Computed values

Task: estimate the a collision-limit estimate on ωB97M(2)//PBE0-D3(BJ) result for the gas-phase reaction InMeCl2 → InMeCl + Cl (remark: not checked against measurements).
Answer: maximum possible log10 k∞ at 200 °C, k∞ in s⁻¹ -25.3, maximum possible log10 k∞ at 300 °C, k∞ in s⁻¹ -17.8 and maximum possible log10 k∞ at 400 °C, k∞ in s⁻¹ -12.6

Q: What does a collision-limit estimate on ωB97M-V//PBE0-D3(BJ) give for the gas-phase reaction GeMe3(hfac) → GeMe3 + hfac (hfac: hexafluoroacetylacetonato) (remark: not checked against measurements)?
A: The maximum possible log10 k∞ at 200 °C, k∞ in s⁻¹ is -20.6, the maximum possible log10 k∞ at 300 °C, k∞ in s⁻¹ is -13.4 and the maximum possible log10 k∞ at 400 °C, k∞ in s⁻¹ is -8.4.

Task: estimate the a collision-limit estimate on PBE0-D3(BJ) result for the gas-phase reaction LaCl3(NCMe) → LaCl3 + MeCN (NCMe: acetonitrile) (remark: not checked against measurements).
Answer: maximum possible log10 k∞ at 200 °C, k∞ in s⁻¹ 5.1, maximum possible log10 k∞ at 300 °C, k∞ in s⁻¹ 7.2 and maximum possible log10 k∞ at 400 °C, k∞ in s⁻¹ 8.6

Q: What does a collision-limit estimate on ωB97M-V//PBE0-D3(BJ) give for the gas-phase reaction PtMe2(cod) → PtMe(cod) + Me (cod: 1,5-cyclooctadiene) (remark: not checked against measurements)?
A: The maximum possible log10 k∞ at 200 °C, k∞ in s⁻¹ is -13.7, the maximum possible log10 k∞ at 300 °C, k∞ in s⁻¹ is -7.9 and the maximum possible log10 k∞ at 400 °C, k∞ in s⁻¹ is -3.9.

Task: estimate the a collision-limit estimate on CCSD(T)//PBE0-D3(BJ) result for the gas-phase reaction FeCpI(CO)2 → FeI(CO)2 + Cp (remark: not checked against measurements; a ground state's spin is unsure; a large T1 diagnostic).
Answer: maximum possible log10 k∞ at 200 °C, k∞ in s⁻¹ -19.1, maximum possible log10 k∞ at 300 °C, k∞ in s⁻¹ -11.9 and maximum possible log10 k∞ at 400 °C, k∞ in s⁻¹ -6.9

Task: estimate the a collision-limit estimate on PBE0-D3(BJ) result for the gas-phase reaction AuCl(CNMe) → AuCl + CNMe (CNMe: methyl isocyanide) (remark: not checked against measurements).
Answer: maximum possible log10 k∞ at 200 °C, k∞ in s⁻¹ -12.2, maximum possible log10 k∞ at 300 °C, k∞ in s⁻¹ -6.9 and maximum possible log10 k∞ at 400 °C, k∞ in s⁻¹ -3.2

Q: What does a collision-limit estimate on ωB97M(2)//PBE0-D3(BJ) give for the gas-phase reaction AlCpMe2 → AlCpMe + Me (remark: not checked against measurements)?
A: The maximum possible log10 k∞ at 200 °C, k∞ in s⁻¹ is -18.3, the maximum possible log10 k∞ at 300 °C, k∞ in s⁻¹ is -11.9 and the maximum possible log10 k∞ at 400 °C, k∞ in s⁻¹ is -7.4.

Q: What does a collision-limit estimate on PBE0-D3(BJ) give for the gas-phase reaction Pt(OAc)2 → Pt(OAc) + OAc (remark: not checked against measurements)?
A: The maximum possible log10 k∞ at 200 °C, k∞ in s⁻¹ is -28.0, the maximum possible log10 k∞ at 300 °C, k∞ in s⁻¹ is -19.4 and the maximum possible log10 k∞ at 400 °C, k∞ in s⁻¹ is -13.3.

Task: estimate the a collision-limit estimate on ωB97M(2)//PBE0-D3(BJ) result for the gas-phase reaction Al(SiMe3)Cl2 → AlCl2 + SiMe3 (remark: not checked against measurements).
Answer: maximum possible log10 k∞ at 200 °C, k∞ in s⁻¹ -14.7, maximum possible log10 k∞ at 300 °C, k∞ in s⁻¹ -8.9 and maximum possible log10 k∞ at 400 °C, k∞ in s⁻¹ -4.8

Q: What does a collision-limit estimate on ωB97M(2)//PBE0-D3(BJ) give for the gas-phase reaction GeH3(OH) → GeH2(OH) + H (remark: not checked against measurements)?
A: The maximum possible log10 k∞ at 200 °C, k∞ in s⁻¹ is -21.7, the maximum possible log10 k∞ at 300 °C, k∞ in s⁻¹ is -15.0 and the maximum possible log10 k∞ at 400 °C, k∞ in s⁻¹ is -10.2.

Task: estimate the a collision-limit estimate on CCSD(T)//PBE0-D3(BJ) result for the gas-phase reaction In(OMe)3 → In(OMe)2 + OMe (remark: not checked against measurements).
Answer: maximum possible log10 k∞ at 200 °C, k∞ in s⁻¹ -12.9, maximum possible log10 k∞ at 300 °C, k∞ in s⁻¹ -7.4 and maximum possible log10 k∞ at 400 °C, k∞ in s⁻¹ -3.5

Q: What does a collision-limit estimate on CCSD(T)//PBE0-D3(BJ) give for the gas-phase reaction InBr3(NMe3) → InBr3 + NMe3 (remark: not checked against measurements)?
A: The maximum possible log10 k∞ at 200 °C, k∞ in s⁻¹ is 2.3, the maximum possible log10 k∞ at 300 °C, k∞ in s⁻¹ is 5.2 and the maximum possible log10 k∞ at 400 °C, k∞ in s⁻¹ is 7.2.

Q: What does a collision-limit estimate on ωB97M(2)//PBE0-D3(BJ) give for the gas-phase reaction RuCp(allyl)(CO) → RuCp(CO) + allyl (remark: not checked against measurements; far from the other functionals)?
A: The maximum possible log10 k∞ at 200 °C, k∞ in s⁻¹ is -22.4, the maximum possible log10 k∞ at 300 °C, k∞ in s⁻¹ is -14.9 and the maximum possible log10 k∞ at 400 °C, k∞ in s⁻¹ is -9.7.

Task: estimate the a collision-limit estimate on CCSD(T)//PBE0-D3(BJ) result for the gas-phase reaction ZrMeCl3 → ZrCl3 + Me (remark: not checked against measurements).
Answer: maximum possible log10 k∞ at 200 °C, k∞ in s⁻¹ -14.4, maximum possible log10 k∞ at 300 °C, k∞ in s⁻¹ -8.9 and maximum possible log10 k∞ at 400 °C, k∞ in s⁻¹ -5.0

Task: estimate the a collision-limit estimate on r²SCAN-D4//PBE0-D3(BJ) result for the gas-phase reaction Zr(NHiPr)(NMe2)3 → Zr(NMe2)3 + NHiPr (remark: not checked against measurements).
Answer: maximum possible log10 k∞ at 200 °C, k∞ in s⁻¹ -20.9, maximum possible log10 k∞ at 300 °C, k∞ in s⁻¹ -13.7 and maximum possible log10 k∞ at 400 °C, k∞ in s⁻¹ -8.7

Q: What does a collision-limit estimate on r²SCAN-D4//PBE0-D3(BJ) give for the gas-phase reaction Zn(triaz)2 → Zn(triaz) + triaz (triaz: 1,3-diisopropyltriazenido) (remark: not checked against measurements)?
A: The maximum possible log10 k∞ at 200 °C, k∞ in s⁻¹ is -14.9, the maximum possible log10 k∞ at 300 °C, k∞ in s⁻¹ is -8.5 and the maximum possible log10 k∞ at 400 °C, k∞ in s⁻¹ is -4.0.